Computed values

Task: estimate the r²SCAN on HSE06 geometries result for Ba on Hf's site next to Ti on Hf's site in monoclinic HfO2 (space group P21/c) (charge -1, spin 1/2, about C1 symmetry, nucleus: Ti with 6 O at 1.85 to 2.18 Å, part of the defect, 2.97 Å from the atom with the most spin) (remark: transition-metal guests' couplings missed their lab check; this charge is never the stable one; in a test radical the isotropic part was over 25% off the all-electron value).
Answer: ⁴⁷Ti Fermi contact term a_iso 3.32 MHz and ⁴⁷Ti anisotropic hyperfine coupling b (A∥ = a + 2b) 0.31 MHz

Task: estimate the HSE06 hybrid DFT result for Mn on the Ti site (Mn_Ti) in rutile TiO2 (space group P42/mnm) (charge +1, spin 2, about C1 symmetry, nucleus: Ti with 6 O at 1.91 to 2.07 Å, 2.92 Å from the atom with the most spin, mean of 2 alike) (remark: hardly checked against measurements for such a metal; a lower, rearranged state exists).
Answer: ⁴⁷Ti Fermi contact term a_iso -1.53 MHz and ⁴⁷Ti anisotropic hyperfine coupling b (A∥ = a + 2b) -0.22 MHz

Task: estimate the r²SCAN on HSE06 geometries result for Ge on Al's site next to Ti on Al's site in wurtzite AlN (space group P63mc) (charge +1, spin 1/2, about Cs symmetry, nucleus: Ti with 4 N at 1.95 to 2.11 Å, part of the defect and with the most spin) (remark: transition-metal guests' couplings missed their lab check; much of the isotropic part may be the PAW potential's error; the orbital term is left out, and may be large; in a test radical the isotropic part was over 25% off the all-electron value).
Answer: ⁴⁷Ti Fermi contact term a_iso 23.3 MHz